GGA-PBEsol run on BeZnGe2As4 [I-42m] finished: GH = 45.07 GPa, Hill-averaged Young's modulus = 111.9 GPa, second-order elastic constant C11 = 116.5 GPa, second-order elastic constant C12 = 49.04 GPa, second-order elastic constant C13 = 51.17 GPa, second-order elastic constant C33 = 112.2 GPa
GGA-PBEsol run on aluminum indium gallium arsenide (Al2InGa2As5) [Cm], under biaxial strain of +1.2% in the (010) plane finished: volume = 24.1 Å³ per atom
GAM run on V-Al compound V2Al [Cmcm], under biaxial strain of +1% in the (010) plane finished: theoretical band-gap energy = 0.00 eV
HSE run on In4Al2NSb2As3 [Pm] finished: energy relative to the composition-weighted average of In4Al2NSb5 and In4Al2NAs5 in their Pm forms = 20.06 meV atom⁻¹